Q: What does r2SCAN+rVV10 give for the ligand transfer F* + Zn(acac)2 → acac* + ZnF(acac), which hands acac to the added Al atom (originally bonded to 5 F) on AlF₃/α-AlF₃(01-12) with one AlF₃ unit added (surface unit cell of 1.92 nm²) (remark: the product has a lower form)?
A: The bond distance of the new O–Al bond in the final state is 1.79 Å.

Task: estimate the r2SCAN on HSE06 geometries result for interstitial Mn in zinc-blende SiGe (space group F-43m) (an ordered alloy, charge 0, spin 3/2, about C3v symmetry, nucleus: Si with 4 Ge at 2.38 to 2.43 Å and 1 Mn at 2.53 Å, 2.53 Å from the atom with the most spin) (remark: the ground state is unsure; the isotropic part lacks core polarization).
Answer: Fermi-contact hyperfine coupling a for silicon-29 3.65 MHz and axial spin-dipolar term b of the ²⁹Si A-tensor (A∥ = a_iso + 2b) 1.26 MHz

Q: What does TASK on r2SCAN geometries give for F-43m GaP containing 3.9×10²⁰ cm⁻³ of Cd_Ga defects (1.56% of Ga sites) (periodic dopants in charge state q = 0, undoped lattice parameters from r2SCAN, w/o SOC) (remark: not checked against measurements)?
A: The penetration of the Fermi level into the valence band of the impurity-free host with as many holes in a uniform negative background is 0.145 eV.

Q: What does ωB97M-V//r2SCAN+rVV10 give for the reaction O-H* + O-Zr(NMe2)3* → (O)2Zr(NMe2)2* + HNMe2 (later ligand exchange; following O-H* + Zr(NMe2)4 → O-Zr(NMe2)3* + HNMe2; the grafted Zr is bonded to two O of the surface) on hydroxylated HfO₂ (monoclinic) (-111), 2.3 terminal + 2.3 bridging OH/nm^2 (surface cell area 1.31 nm²) (remark: not checked against measurements; other bonds change too)?
A: The ΔE to the non-interacting products (reaction energy) is 2.17 eV, the surface reaction energy excluding product desorption is 0.53 eV and the product desorption energy is 1.64 eV.

Q: What does PBE0-D3(BJ) on r2SCAN+rVV10 geometries give for one He atom in glassy Na₂Si₂O₅ (most stable site in a single supercell, center 2.67 Å from the nearest unperturbed host atom, shortest guest–host distance d(He–Na) = 2.67 Å) (remark: not checked against measurements; a learned potential made the glass)?
A: The gas insertion energy E_ins (w.r.t. the free gas, negative for binding) is -0.02 eV.

Task: estimate the r²SCAN result for an O atom (bonded to 1 In and 3 Zn; 2.70 Å from the defect) at an O vacancy holding one H (charge +1; as H on metal; the missing O was bonded to 3 In and 1 Zn; nearest metals In at 2.2 Å, In at 2.5 Å, Zn at 2.5 Å, In at 2.5 Å and In at 3.0 Å) in amorphous 1:3:6 indium-gallium-zinc oxide (remark: such values missed their lab check; a learned potential made the glass).
Answer: ¹⁷O C_Q -2.32 MHz and quadrupolar asymmetry parameter ηQ 0.75

Task: estimate the HSE result for interstitial carbon near the 4H-SiC(1-100)/SiO₂ interface (6.2 Å into 4H-SiC from interface 2, bonded to 1 C + 2 Si at charge +2 and to 4 Si at charge -2) (remark: one site in one model; the defect moves or rebonds away from this site; its depth differs with its charge; this method missed its lab check; includes rebonding).
Answer: optical transition level for charge -1 → -2 above EV of 4H-SiC 3.42 eV, E_rel (q: -1 → -2, after the vertical transition) 0.50 eV, optical transition level for charge -2 → -1 above EV of 4H-SiC 2.33 eV, E_rel (q: -2 → -1, after the vertical transition) 0.59 eV and configuration coordinate displacement ΔQ for the -1/-2 transition 12.7 amu^½ Å

Task: estimate the r2SCAN+rVV10 result for the ligand transfer O* + PCl3 → O-PCl2* + Cl*, which hands Cl to a top Ti atom (originally bonded to 5 O) on bare r-TiO₂(110) (r = rutile) (surface unit cell of 1.15 nm²) (remark: its electronic state is in doubt; other bonds change too; sensitive to the slab's thickness; the saddle covers only a later part of the step).
Answer: interatomic Cl-Ti distance in the activated complex (bond made by the reaction) 2.38 Å, interatomic P-O distance in the activated complex (bond made by the reaction) 1.71 Å, interatomic P-Cl distance in the activated complex (bond cleaved by the reaction) 2.64 Å and lower bound on the barrier's imaginary frequency along the reaction coordinate at the transition state 72 cm^-1

Q: What does PBEsol on HSE06 geometries give for the point defect Sb_Hf in zircon-type hafnium orthosilicate (q = -2, S = 1/2, near-D2d symmetry) (remark: this charge is never the stable one)?
A: The spin population summed over all Hf atoms is 0.13 electrons, the spin population summed over all O atoms is 0.43 electrons, the spin population summed over all Sb atoms is 0.39 electrons and the spin population summed over all Si atoms is 0.04 electrons.

Q: What does ωB97M-V/SMD//B3LYP-D4 give for H₂O₂-induced Si–C bond oxidation in aqueous medium for a cluster mimicking low-k SiOC:H (Si(OSiH₃)₂(OH)-CH₃) (stepwise oxidative pathway, 1 M etchant, 3 added explicit waters) (remark: this method missed its lab check; probably too high, as this functional overestimates saddles with a long O-O bond)?
A: The contribution of the gas-phase electronic energy to Δ‡G at T = 25 °C is 76.4 kJ mol⁻¹, the continuum solvation contribution to the Gibbs energy of activation at 25 °C is 28.4 kJ mol⁻¹, the zero-point vibrational energy (ZPVE) contribution to the Gibbs energy of activation at 25 °C is 7.1 kJ mol⁻¹, the thermal enthalpy contribution to ΔG‡ at 25 °C is -4.5 kJ mol⁻¹ and the −TΔS contribution to ΔG‡ at 25 °C is 66.8 kJ mol⁻¹.

Q: What does r2SCAN+rVV10 give for layered hexagonal (held flat) Al0.75Sc0.25N with Hf on 6.25% of the cation sites and compensating vacancies on 2.08% of the cation sites (clamped to the wurtzite phase's (0001) plane at -1% biaxial strain, one quasi-random Al32Sc12Hf3N48 cell)?
A: The effective coordination number of Al is 3.4, the mean interatomic distance from Al to its bonded neighbors is 1.839 Å, the effective coordination number of Sc is 4.2, the mean interatomic distance from Sc to its bonded neighbors is 2.036 Å, the effective coordination number of Hf is 4.4 and the mean interatomic distance from Hf to its bonded neighbors is 2.026 Å.

Q: What does r2SCAN on HSE06 geometries give for substitutional chlorine on the carbon site neighboring substitutional vanadium on the silicon site in 4H-silicon carbide (space group P6₃mc, hexagonal) (4H polytype, charge -1, spin 3/2, on the hexagonal site of C and the hexagonal site of Si, about Cs symmetry, nucleus: V with 3 C at 1.99 to 2.00 Å and 1 Cl at 2.34 Å, part of the defect and with the most spin) (remark: transition-metal guests' couplings missed their lab check; the orbital term is left out, and may be large)?
A: The A_iso(⁵¹V) is 89.3 MHz and the dipolar ⁵¹V hyperfine coupling T (A∥ = a_iso + 2T) is 38.3 MHz.